fluorinated α-Al2O3(0001) (15.3 bridging F nm⁻²), recoil ejection of F from the surface, one trajectory, outermost F atom with 2 F-Al bonds to the surface given 9.549 eV at 25° from the outward surface normal, random unshadowed azimuth, cell area 1.37 nm², T = 0 K by r2SCAN molecular dynamics -> rise of the F (at 67.68 fs) 3.53 Å